DFT results

Crystal & Symmetry & Method & Remark & Bulk modulus [GPa] \\
\hline
CuAg$_{5}$ & P$\bar{3}$m1 & SevenNet-0 (machine-learned potential) & - & 94 \\
Mg2La3In & P4/mmm & MACE-MPA-0 (machine-learned potential) & - & 41 \\
ordered Cs$_{0.5}$Rb$_{0.25}$K$_{0.25}$CdP & C2/m & PET-OMat-S (machine-learned potential) & - & 26 \\
Al$_{8}$Ni$_{4}$CoMn$_{3}$ & I4/mmm & PBEsol & - & 161 \\
PdRhTi$_{4}$ & P4/mmm & PET-MAD-S 1.6 (machine-learned potential) & - & 137 \\
ZrHf$_{3}$N & Pm$\bar{3}$m & HSE06 & - & 145 \\
MnSr$_{2}$O$_{3}$F & P4/nmm & MACE-MPA-0 (machine-learned potential) & not the ground state & 92 \\
Ru$_{2}$VMg & P4/mmm & PBEsol & - & 179 \\
Al$_{2}$GaRhSc$_{3}$Ge$_{2}$ & Amm2 & r2SCAN & - & 113 \\
ordered Sr$_{0.5}$Ca$_{0.5}$WO$_{4}$ & P2 & r2SCAN & - & 86 \\
Ir$_{2}$Fe & C2/m & PBEsol & not the ground state & 287 \\
PtNi$_{3}$Rh$_{4}$Ge$_{4}$ & P$\bar{4}$3m & PET-OMat-S (machine-learned potential) & - & 160 \\
Pd$_{18}$W$_{2}$MgLi$_{3}$ & I4mm & MACE-MPA-0 (machine-learned potential) & - & 130 \\
WCr4 & I4/m & MACE-MPA-0 (machine-learned potential) & - & 259 \\
Bi$_{2}$Ca$_{4}$SrO$_{2}$ & Pmm2 & r2SCAN & - & 53 \\
InZnLa & C2/m & MACE-MPA-0 (machine-learned potential) & - & 52 \\
RhPdSe$_{3}$ & R$\bar{3}$ & PBEsol & - & 118 \\
MgFe6Ge4 & R-3m & MACE-MPA-0 (machine-learned potential) & - & 119 \\
ZrSc$_{8}$N$_{6}$ & R$\bar{3}$ & SevenNet-l3i5 (machine-learned potential) & - & 138 \\
Ni$_{3}$Sb & I4/mmm & PET-OMat-S (machine-learned potential) & - & 166 \\
CoRu$_{3}$WSi$_{5}$ & P4mm & PET-OMat-S (machine-learned potential) & - & 229 \\
Rb3LuF6 & C2/m & PET-MAD-S 1.6 (machine-learned potential) & - & 34 \\
Al$_{6}$Rh$_{2}$NiCo$_{2}$Ru & Pmm2 & MACE-MPA-0 (machine-learned potential) & - & 191 \\
InZnSc & P$\bar{6}$2m & SevenNet-l3i5 (machine-learned potential) & - & 66 \\